First-principles data

ZrTiNi₂Ge₂ (112̄0) (R3m), 4.0-Å-thick slab by HSE → calculated band-gap energy 0.75 eV
CaI₂ (R3̄m), sheet, 2 layers thick by HLE17 → ionization potential (IP) 8.21 eV
HfPtNiIn (110) (F4̄3m), 4.5-Å-thick slab by MACE-MPA-0 (machine-learned potential) → surface formation energy 1.12 J/m2
Bi2Ge3O9 (P63/m), Ru substituting for Ge, 1 in 6 by rVV10 → substitution energy 3.09 eV
HfGe2BiO8, (100) film, about 10 Å thick, with Se for the outermost O by mBEEF → calculated band-gap energy 0.00 eV
MgVO₃ (110) (Cmcm), 14.0-Å-thick slab by PET-OMat-S (machine-learned potential) → surface formation energy 1.20 J/m2
Cu₂SnS₃ (010) (Fdd2), 5.7-Å-thick slab by HISS → E_vac − E_CBM 4.81 eV
Li₃CeSb₂ (101̄0) (P3̄m1), 15.7-Å-thick slab by PET-OMat-S (machine-learned potential) → surface formation energy 0.84 J/m2
La₄GeBiTe₂ (P2/m), In-on-Bi substitution (In_Bi), 1 out of 4 by DFT-LDA (remark: doubtful: it includes the strain energy of another functional's geometry) → substitution energy 1.85 eV
CsHg₂TlTe₂Se₂ (C2) by mTASK → photon energy at which the absorption coefficient reaches 10 μm⁻¹ 2.382 eV, R(589 nm) 22.81 %, refractive index at 589 nm 2.829, imaginary refractive index (589 nm) 0.007, refractive index at 193 nm 1.495, imaginary refractive index (193 nm) 0.861
WTi₃O₈ (Pmm2) by GGA-PBEsol → DOS near EF (about ±0.4 eV) 0.477 states/eV per atom, spin polarization P close to the Fermi level 19.80 %, largest local spin magnetic moment μ_spin 0.361 Bohr magnetons
K₂NaFeO₃ (Cmme), Br-on-O substitution (Br_O) (next to 1 Fe), 1 out of 12 by AM05 → net spin magnetization integrated over the cell 1 Bohr magnetons, largest local spin magnetic moment μ_spin 3.585 Bohr magnetons
Cs₂RbFeF₆ (Fm3̄m), neutral Li at an interstitial site (Liᵢ), 30 atoms/cell by r²SCAN → net spin magnetization integrated over the cell 14 Bohr magnetons, largest local spin magnetic moment μ_spin 4.067 Bohr magnetons
Ta2InSe2S2 (Imm2), (100) surface, 5.1 Å film by DFT-LDA (remark: doubtful) → work function 4.63 eV
Pt₃S₂Se₂Te₂ (C2/m) by optB88-vdW → DOS near EF (about ±0.4 eV) 0.261 states/eV per atom
Ti3Al (I4/mmm), (100) surface, 3.9 Å film by GGA-PBEsol → work function 3.77 eV